(11-20) C₃Ge₄Si surface [P3m1, no. 156], 8.4 Å thick film by DFT-PBEsol (remark: doubtful: it includes the strain energy of another functional's geometry) => surface energy σ 0.92 J m-2
β-OPb, nanosheet, layer count 2 by PBE+rVV10L => electron affinity (EA) 2.42 eV
ordered Ge₀.₄Si₀.₆ [P-1, no. 2], point defect In_Ge (next to 2 Ge and 2 Si), substitution level 1/16 by DFT (r2SCAN) (remark: doubtful) => energy of substitution 0.88 eV
ordered RbBr₀.₅I₀.₅ [P4/mmm, no. 123] by DFT-PBEsol => cell volume per atom 37.6 Å³/atom
Ti3Ni3Al2 [Pm] by DFT (LDA) => electronic density of states near the Fermi level (within about 0.4 eV) 0.922 states/eV per atom
Rh-Al compound Rh₃Al [P6₃/mmc, no. 194], (0001)-oriented surface, 4.3 Å thick film by SevenNet-l3i5 (machine-learned potential) => surface energy σ 1.74 J m-2
BiGeSbSe₄ [R3m, no. 160] by hybrid DFT (HSE06) => calculated minimum direct band gap 0.513 eV
ordered W₀.₂₅Mo₀.₇₅STe [P3m1, no. 156], point defect Fe_Mo (site 1 of 3), substitution level 1/9 by rVV10 => unit-cell edge length a 3.402 angstrom, lattice parameter c 26.54 angstrom, average distance from the dopant site to its 6 nearest neighbors 2.522 angstrom, relative variation of the volume per atom -0.326 %
Ba2OS [R-3m], (11-20) surface, 8.3 Å film by DFT-PBEsol => surface energy σ 0.46 J m-2
(100) CdGeSrTe₄ surface [P-42m, no. 111], 12.6 Å thick film by PBEsol+D3 (remark: doubtful: it includes the strain energy of another functional's geometry) => surface energy σ 0.40 J m-2
F₂I₂KY [R3m, no. 160], point defect Te_I (6-fold site), substitution level 1/8 by DFT (LDA) (remark: doubtful: the moment doesn't fit the electron count, so bands are partly filled on this k-mesh) => total magnetic moment per cell 0.555 μB, highest spin moment of any atom 0.075 μB
Co-Ni-Al compound CoNiAl₂, (110) slab, ca. 10 Å thick, outermost aluminum exchanged for indium by DFT-PBEsol => workfunction 4.03 eV
aluminum yttrium oxide AlYO₃ [P3m1, no. 156] by DFT-PBEsol => formation energy per atom -3.09 eV/atom [measured: AlYO3 (perovskite, Pnma): formation enthalpy -1813.4 kJ/mol (298 K)]
indium gallium aluminum arsenide InGaAlAs₃ [P3m1, no. 156], (11-20)-oriented surface, 6.2 Å thick film by PBEsol+D3 => calculated electronic band gap 0.29 eV
ordered PtS₀.₂₅Se₁.₇₅ [Pm, no. 6], nanosheet, layer count 2 by rev-vdW-DF2 => calculated minimum direct band gap 0.492 eV
(100) Li₃PS₂Se₂ surface [P-42₁m, no. 113], 9.2 Å thick film by SevenNet-l3i5 (machine-learned potential) => surface energy σ 0.18 J m-2
cobalt nickel silicide CoNiSi₂ [Pmc2₁, no. 26], (010)-oriented surface, 11.6 Å thick film by DFT (LDA) (remark: doubtful: it includes the strain energy of another functional's geometry) => surface energy σ 3.43 J m-2
Sb4As3Br3 [P-1] by DFT (r2SCAN) => electronic density of states near the Fermi level (within about 0.4 eV) 0.172 states/eV per atom
Ru-Ir compound RuIr₆ [C2/m, no. 12], (100)-oriented surface, 4.2 Å thick film by DFT-PBEsol => mean nearest-neighbour distance 2.561 angstrom, height difference between the highest and lowest nuclei in the film 3.280 angstrom, shortest nearest-neighbor distance 2.542 angstrom
Co2Os [C2/c] by PET-OMat-S (machine-learned potential) => formation energy per atom 0.07 eV/atom
lithium silver chloride Li₂AgCl₃ [Immm, no. 71], (010)-oriented surface, 10.5 Å thick film by revPBE (remark: doubtful: it includes the strain energy of another functional's geometry) => surface energy σ -0.03 J m-2
(001) Ge₂Si₄Ta₃ surface [C2, no. 5], 6.7 Å thick film by DFT-PBE => mean nearest-neighbour distance 2.607 angstrom, height difference between the highest and lowest nuclei in the film 4.855 angstrom, shortest nearest-neighbor distance 2.539 angstrom
4H-CdI₂, nanosheet, layer count 2 by r2SCAN+D3(BJ) => E_vac − E_VBM 6.62 eV
ClIn₂PPd₃ [R3m, no. 160], point defect In_Cl⁰, relative to the pure elements, supercell of 28 atoms by DFT-PBE (remark: doubtful: it includes the strain energy of another functional's geometry) => formation energy E_f 0.82 eV
strontium titanium iron oxide Sr₂TiFeO₆ [Fm-3m, no. 225], point defect Ba_Sr, substitution level 1/8 by DFT-PBEsol => electronic density of states near the Fermi level (within about 0.4 eV) 0.301 states/eV per atom, spin polarization around the Fermi energy -91.37 %, total magnetic moment per cell 8 μB, highest spin moment of any atom 1.525 μB
lutetium indium aluminum oxide Lu₃InAl₄O₁₂ [R3, no. 146] by HSE06@PBE => calculated electronic band gap 5.02 eV
(001) rock-salt SnTe surface, 6.3 Å thick film by rSCAN => electron affinity (EA) 3.25 eV [measured: SnTe (Fm-3m): electron affinity 4.2 eV (8e+20 carriers per cm³, from Al-Al2O3-SnTe junction, tunnelling)]
AlCTi₂ MAX phase [P6₃/mmc, no. 194], point defect Mn_Ti, substitution level 1/16 by DFT-PBE => electronic density of states near the Fermi level (within about 0.4 eV) 0.432 states/eV per atom, spin polarization around the Fermi energy 8.55 %, total magnetic moment per cell 1.719 μB, highest spin moment of any atom 1.746 μB
(111) Cu3Au-type MnPt₃ surface, 6.7 Å thick film by DFT-PBEsol => magnetization M 1.11 μ_B/atom
GeHfO3, sheet by PBE0@PBE => calculated electronic band gap 4.78 eV
Al4TeSeSO, sheet by DFT (r2SCAN) => formation energy per atom -1.06 eV/atom
gallium aluminum phosphide Ga₅AlP₆ [Cm, no. 8], (010)-oriented surface, 17.3 Å thick film by DFT-PBEsol => E_vac − E_VBM 5.37 eV